Q: What does DFT-r2SCAN give for GdNi2Al5 (space group C2/m)?
A: The magnetization M is 0.89 μB per atom.

Task: estimate the DFT-HSE06 result for a Se substitutional on O (Se_O) (2-fold site) in weberite-type calcium pyroantimonate (1 out of 28).
Answer: cell length a 7.512 Å, cell parameter along the b axis 10.28 Å, c 7.476 Å, mean distance between the dopant and its 2 nearest neighbours 2.437 Å and per-atom volume change ΔV/V0 3.413 %

Task: estimate the r²SCAN+SOC result for the (010) surface of RuPtO4 (space group P21/c) (6.7 Å film).
Answer: DOS within ~0.2 eV of EF 0.760 states/eV per atom

Q: What does vdW-DF2 give for a Ba substitutional on La (Ba_La) in LaPd5P (space group P4/mmm) (1 out of 4)?
A: The DOS within ~0.4 eV of EF is 0.395 states/eV per atom.

Q: What does r²SCAN+D3(BJ)-ATM give for a neutral Se vacancy in BeZn3S2Se2 (space group Cmm2) (32-atom cell, from the pure elements)?
A: The defect formation enthalpy ΔHf is 3.56 eV.

Q: What does DFT-PBEsol give for the neutral Ag self-interstitial (Ag_i) in Ag2SnSiTe4 (space group Fmm2) (32-atom simulation cell, with respect to the elemental phases)?
A: The defect formation enthalpy ΔHf is 0.64 eV.

Task: estimate the DFT-PBEsol result for Ca3Ga2Ge2 (space group Immm).
Answer: DOS within ~0.4 eV of EF 0.306 states/eV per atom

Task: estimate the DFT-r2SCAN result for a neutral Ca-on-Mg antisite (4-fold site) in CaMg2AsSb (space group P3m1) (45-atom cell).
Answer: mean outward NN displacement Δr around the defect 0.128 Å and displacement d_max of the most displaced host atom 0.142 Å

Task: estimate the HSEsol result for a (101)-oriented film of Y3Rh2Sn (slab thickness of about 10 Å, indexed in the ordered cell, Rh atoms nearest the surface replaced with Pt).
Answer: calculated bandgap energy 0.00 eV

Q: What does rev-vdW-DF2 give for substitutional Sb (Sb_Pt) in face-centered cubic platinum (1 out of 27)?
A: The DOS within ~0.4 eV of EF is 1.367 states/eV per atom.

Q: What does SOGGA11 give for a Si substitutional on C (Si_C) in Hf3Zr2CN4 (space group I4mm) (1 out of 5) (remark: doubtful: it includes the strain energy of another functional's geometry)?
A: The ΔE_sub is 4.54 eV.

Task: estimate the DFT-PBEsol result for a neutral Mg monovacancy (V_Mg) in CaMgCu (space group P31m) (27-atom simulation cell, with respect to the elemental phases).
Answer: defect formation enthalpy ΔHf 1.12 eV

Task: estimate the DFT-r2SCAN result for a Mg substitutional on In (Mg_In) (next to 3 As, 2 In and 1 Sb) in In3AsSb2 (space group P1) (1 out of 18) (remark: doubtful).
Answer: DOS within ~0.4 eV of EF 0.316 states/eV per atom

Task: estimate the SevenNet-0 (machine-learned potential) result for Nb3HfO8 (space group Pmmm).
Answer: formation energy from the elements -2.70 eV/atom

Q: What does SevenNet-l3i5 (machine-learned potential) give for TiIrPdCu (space group F-43m) (remark: without LO-TO splitting)?
A: The highest Γ-point phonon frequency is 162 1/cm.

Task: estimate the r²SCAN+SOC result for AuAg6In2 (space group C2/m).
Answer: V/N 18.2 Å³/atom

Task: estimate the PET-OMat-S (machine-learned potential) result for NbV3Au2 (space group Amm2).
Answer: V/N 15.7 Å³/atom

Task: estimate the DD-r²SCANH result for B substituting for Zn (site 2 of 3) in Zn3S2Se (space group P21) (1 in 12) (remark: doubtful).
Answer: net spin magnetic moment per cell 0.000 μB and largest on-site spin moment 0.000 μB

Task: estimate the DFT-HSE06 result for CrIr2Zn(110) surface (space group P4/mmm) (film thickness 7.7 Å) (remark: doubtful: it includes the strain energy of another functional's geometry).
Answer: surface energy γ 2.57 J/m^2

Q: What does DFT-PBEsol give for a Ta substitutional on Ca (Ta_Ca) in CaMgSn6 (space group P4/mmm) (1 out of 4)?
A: The ΔE_sub is 2.91 eV.

Task: estimate the DFT-r2SCAN result for an O substitutional on N (O_N) (next to 3 Ga and 3 In) in ScInGaN3 (space group P-3m1) (1 out of 24).
Answer: cell length a 3.172 Å, c 15.39 Å, mean distance between the dopant and its 6 nearest neighbours 2.298 Å and per-atom volume change ΔV/V0 0.426 %

Q: What does DFT-r2SCAN give for a Tl substitutional on Ga (Tl_Ga) in BaSr2Ga2Al3 (space group P6_3/mmc) (1 out of 8)?
A: The DOS within ~0.4 eV of EF is 0.377 states/eV per atom.

Task: estimate the HSEsol result for a S substitutional on C (S_C) (next to 2 W) in YWC2 (space group Pnma) (1 out of 16).
Answer: DOS within ~0.4 eV of EF 0.243 states/eV per atom

Task: estimate the DFT (LDA) result for V5Cr4(100) surface (space group I4/mmm) (film thickness 8.7 Å).
Answer: work function 3.87 eV

Task: estimate the HISS result for Ti2CoGa3(10-10) surface (space group P6_3/mmc) (film thickness 8.7 Å) (remark: doubtful: it includes the strain energy of another functional's geometry).
Answer: surface energy γ 1.56 J/m^2

Task: estimate the DFT-r2SCAN result for La4IrPdTe2 (space group P2/m).
Answer: cell length a 7.466 Å, cell parameter along the b axis 4.316 Å and c 8.071 Å

Q: What does DFT-r2SCAN give for a neutral Al monovacancy (V_Al) in In3AlN2P2 (space group Amm2) (32-site supercell) (remark: doubtful: the result may have an error that comes from the set-up or the analysis)?
A: The mean outward NN displacement Δr around the defect is 0.710 Å.

Q: What does DFT-r2SCAN give for a neutral N monovacancy (V_N) in TiMoCN (space group P6_3mc) (32-site supercell)?
A: The mean outward NN displacement Δr around the defect is 0.093 Å and the displacement d_max of the most displaced host atom is 0.144 Å.

Task: estimate the HSEsol+SOC result for K2MoO2S2 (space group C2/c).
Answer: calculated bandgap energy 3.05 eV

Q: What does DFT-r2SCAN give for a (0001) film of HfTa2Nb2 (about 10 Å thick (on the ordered crystal's own axes), with V for the outermost Ta)?
A: The DOS within ~0.2 eV of EF is 1.041 states/eV per atom, the spin polarization near the Fermi level is -19.26 % and the largest on-site spin moment is 2.341 μB.

Q: What does DFT-r2SCAN give for Pt7Au2(0001) surface (space group P-31m) (film thickness 6.9 Å)?
A: The work function is 5.83 eV.

Task: estimate the DFT-r2SCAN result for WRh4Pt4(110) surface (space group I4/mmm) (film thickness 11.5 Å).
Answer: DOS within ~0.2 eV of EF 0.972 states/eV per atom